When gaseous PtO2 (name: platinum dioxide) is calculated with r²SCAN-D4//ωB97X-D3(BJ) (remark: the double hybrid and the other functionals disagree), the adiabatic ionization potential is 11.49 eV.
When gaseous AlF (name: aluminium monofluoride) is calculated with r²SCAN-D4//ωB97X-D3(BJ), the adiabatic ionization potential is 9.41 eV.